First-principles data

Within SCAN, the (100) face of Si5C (Imm2) (thickness t = 5.3 Å) is found to have a density of states within about 0.2 eV of the Fermi level of 0.508 states/eV per atom.
The (001) face of Ni3In2Bi2 (C2/m) (thickness t = 15.4 Å) was studied in DFT (r2SCAN), where its density of states within about 0.2 eV of the Fermi level equals 0.573 states/eV per atom.
The (101) face of CuO (copper monoxide) (P42/mmc) (thickness t = 7.6 Å) was studied in DFT (r2SCAN), where its density of states within about 0.2 eV of the Fermi level equals 0.679 states/eV per atom.
Within DFT-PBEsol, the (11-20) face of NaSn2As2 (R-3m) (thickness t = 6.1 Å) is found to have a density of states within about 0.2 eV of the Fermi level of 0.878 states/eV per atom.
The (010) surface of Ti3MoN2 (Imm2) (4.1 Å film) was studied in DFT (r2SCAN), where its density of states within about 0.2 eV of the Fermi level equals 0.887 states/eV per atom.
Within DFT-PBE, the (001) face of Nb2W (Fmmm) (thickness t = 6.9 Å) is found to have a density of states within about 0.2 eV of the Fermi level of 0.976 states/eV per atom.
Within DFT (LDA), a (001) thin film of TiGe2 (titanium digermanide) (approx. thickness 11 Å, Si instead of the outermost Ti) is found to have a density of states within about 0.2 eV of the Fermi level of 0.405 states/eV per atom.
KNaGe7 (P3m1) was studied in DFT (LDA) (remark: doubtful), where its density of states within about 0.2 eV of the Fermi level equals 0.306 states/eV per atom.
Within DFT (LDA), the (100) surface of TaW (Cmmm) (9.6 Å film) is found to have a density of states within about 0.2 eV of the Fermi level of 1.185 states/eV per atom.
Mg2LaNi (Cmcm) was studied in DFT-PBEsol, where its density of states within about 0.2 eV of the Fermi level equals 0.608 states/eV per atom.
Within DFT-PBE, the (110) face of InGaSe2 (P4/mmm) (thickness t = 5.8 Å) is found to have a density of states within about 0.2 eV of the Fermi level of 0.403 states/eV per atom.
Within DFT-PBE, the (0001) surface of La3Sc (P63/mmc) (8.5 Å film) is found to have a density of states within about 0.2 eV of the Fermi level of 1.822 states/eV per atom.
The (010) face of HfTiC2 (Pmmn) (thickness t = 6.8 Å) was studied in DFT-PBEsol, where its density of states within about 0.2 eV of the Fermi level equals 0.180 states/eV per atom.
A two-dimensional crystal of CuSnO2 (P4mm) (thickness of 4 layers) was studied in rev-vdW-DF2 (remark: doubtful), where its density of states within about 0.2 eV of the Fermi level equals 0.322 states/eV per atom.
The (110) face of CoNiGeSi (Pmc21) (thickness t = 8.4 Å) was studied in DFT-PBEsol, where its density of states within about 0.2 eV of the Fermi level equals 0.565 states/eV per atom.
Pd (palladium) was studied in DFT-PBE, where its density of states within about 0.2 eV of the Fermi level equals 2.242 states/eV per atom and its mean Fermi velocity equals 2.753 10⁵ m/s.
The (11-20) face of RhPt (R-3m) (thickness t = 8.2 Å) was studied in DFT-PBEsol, where its density of states within about 0.2 eV of the Fermi level equals 1.800 states/eV per atom.
The (100) face of YTiSi (P4/nmm) (thickness t = 4.0 Å) was studied in BLYP, where its density of states within about 0.2 eV of the Fermi level equals 0.868 states/eV per atom, its spin polarisation near the Fermi level equals 9.27 % and its largest spin moment on one atom equals 0.860 μB.
WOS (Cmmm) was studied in DFT-PBEsol, where its density of states within about 0.2 eV of the Fermi level equals 0.346 states/eV per atom.
Within DFT-PBEsol, the (100) face of Ni2CuSn (Ama2) (thickness t = 6.4 Å) is found to have a density of states within about 0.2 eV of the Fermi level of 0.662 states/eV per atom.
The (110) face of CoCu3 (Fm-3m) (thickness t = 8.1 Å) was studied in DFT-PBE, where its density of states within about 0.2 eV of the Fermi level equals 1.119 states/eV per atom, its spin polarisation near the Fermi level equals -65.99 % and its largest spin moment on one atom equals 1.641 μB.
Si2CGe (R3m) was studied in PBE+D3(BJ), where its density of states within about 0.2 eV of the Fermi level equals 0.230 states/eV per atom and its mean Fermi velocity equals 8.417 10⁵ m/s.
The (001) face of NiH (nickel monohydride) (Fm-3m) (thickness t = 5.6 Å) was studied in PW91 (remark: doubtful), where its density of states within about 0.2 eV of the Fermi level equals 0.622 states/eV per atom.
Within DFT-PBE, the (0001) face of EuCd2As2 (P-3m1) (thickness t = 7.3 Å) (remark: doubtful) is found to have a density of states within about 0.2 eV of the Fermi level of 0.398 states/eV per atom and a spin polarisation near the Fermi level of 90.88 %.